DFT results

DFT (r2SCAN) run on V3Ta3B8 (space group Cm, no. 8), biaxially strained by -1.2% in the (001) plane finished: longest distance from Ta to its first shell of neighbours = 2.443 Å, strain normal to the (001) plane = 0.774 %
DFT (r2SCAN) run on Ta3Ge4Si2 (space group C222), +1% uniaxial strain along [001] finished: longest distance from Ta to its first shell of neighbours = 2.896 Å, mean transverse strain = -0.188 %
DFT-PBEsol run on Ta6O (space group C2/m, no. 12), biaxially strained by -3% in the (001) plane finished: longest distance from Ta to its first shell of neighbours = 2.216 Å, strain normal to the (001) plane = 3.148 %
DFT-PBEsol run on TaCu (space group C2/m), -0.5% uniaxial strain along [100] finished: longest distance from Ta to its first shell of neighbours = 3.091 Å, mean transverse strain = 0.218 %
DFT-PBEsol run on ordered BiTa0.5Nb0.5O4 (space group Pm, no. 6), -3% axial strain in the [100] direction finished: longest distance from Ta to its first shell of neighbours = 2.095 Å, mean transverse strain = 0.345 %
DFT-PBE run on TaNbV2O10 (space group Pm), -2% uniaxial strain along [010] finished: longest distance from Ta to its first shell of neighbours = 2.284 Å, mean transverse strain = 0.681 %
PBE+D3(BJ) run on ordered Ta0.75Nb0.25S2 (space group Pmm2, no. 25) finished: longest distance from Ta to its first shell of neighbours = 2.474 Å
DFT-PBE run on WTaN2 (space group Imm2, no. 44), biaxially strained by +1.5% in the (001) plane finished: longest distance from Ta to its first shell of neighbours = 2.235 Å, strain normal to the (001) plane = -0.880 %
DFT-PBEsol run on CoRhRuTa (space group Pmmm, no. 47), +3% axial strain in the [010] direction finished: longest distance from Ta to its first shell of neighbours = 2.713 Å, mean transverse strain = -0.977 %
DFT-PBEsol run on Ta2Nb2Si3Ge (space group Pm), -0.75% biaxial strain in the (001) plane finished: longest distance from Ta to its first shell of neighbours = 3.204 Å, strain normal to the (001) plane = 0.885 %
DFT (r2SCAN) run on ordered Ta0.5Nb2.5Mo3Al2 (space group C2, no. 5), biaxially strained by -1.2% in the (001) plane finished: longest distance from Ta to its first shell of neighbours = 3.103 Å, strain normal to the (001) plane = 0.769 %
DFT-PBE run on VTaO4 (space group Cmmm, no. 65), biaxially strained by +0.8% in the (001) plane finished: longest distance from Ta to its first shell of neighbours = 2.011 Å, strain normal to the (001) plane = -0.512 %
DFT-PBEsol run on Ti2TaHfSi4 (space group Pmmm, no. 47) finished: longest distance from Ta to its first shell of neighbours = 2.869 Å
DFT-PBEsol run on ordered Ta0.2Nb0.8N (space group Amm2, no. 38), biaxially strained by +1.6% in the (010) plane finished: longest distance from Ta to its first shell of neighbours = 2.230 Å, strain normal to the (010) plane = -0.920 %
DFT (LDA) run on Ta2O5 (space group Cmmm, no. 65) finished: longest distance from Ta to its first shell of neighbours = 2.179 Å
DFT-PBEsol run on Ta2HfC3 (space group Immm, no. 71), biaxially strained by +1.5% in the (001) plane finished: longest distance from Ta to its first shell of neighbours = 2.278 Å, strain normal to the (001) plane = -0.826 %
DFT-PBE run on TaOS (space group Cmmm), at 2 GPa finished: longest distance from Ta to its first shell of neighbours = 2.096 Å, change in volume = -1.137 %
DFT (LDA) run on Hf2WTaO8 (space group Cmmm) finished: longest distance from Ta to its first shell of neighbours = 2.041 Å
DFT-PBE run on TaTiSi4 (space group F222, no. 22), biaxially strained by -4.5% in the (001) plane finished: longest distance from Ta to its first shell of neighbours = 2.693 Å, strain normal to the (001) plane = 1.984 %
DFT-PBEsol run on ordered Ta0.25Nb0.75P (space group C2, no. 5), -1.5% axial strain in the [100] direction finished: longest distance from Ta to its first shell of neighbours = 2.527 Å, mean transverse strain = 0.394 %
DFT-PBEsol run on ScTaB2 (space group Pmn21), -1.5% uniaxial strain along [010] finished: longest distance from Ta to its first shell of neighbours = 2.628 Å, mean transverse strain = 0.312 %
DFT (LDA) run on Li2ScTa (space group Pmm2) finished: longest distance from Ta to its first shell of neighbours = 3.087 Å
r2SCAN+D3(BJ) run on TaNb2VO10 (space group Pm), +1.5% uniaxial strain along [100] finished: longest distance from Ta to its first shell of neighbours = 2.165 Å, mean transverse strain = -0.660 %
DFT-PBEsol run on NbTaO5 (space group Pm, no. 6), +1% axial strain in the [100] direction finished: longest distance from Ta to its first shell of neighbours = 2.148 Å, mean transverse strain = -0.309 %